Calculated properties

* InGaZnO4 in a low-density amorphous state at 5.24 g/cm³, O atom (bonded to 1 In, 1 Ga and 2 Zn; 3.83 Å from the defect) at interstitial H (charge -1; as a hydroxyl; nearest metals In at 2.6 Å, Zn at 2.6 Å, Ga at 3.0 Å, Ga at 3.0 Å and Ga at 3.1 Å): r²SCAN (remark: such values missed their lab check; a learned potential made the glass; metals trap two of the electrons, and in HSE06 such forms are almost never as stable as charge +1) ¹⁷O quadrupolar coupling constant C_Q 1.62 MHz, quadrupole asymmetry parameter η 0.64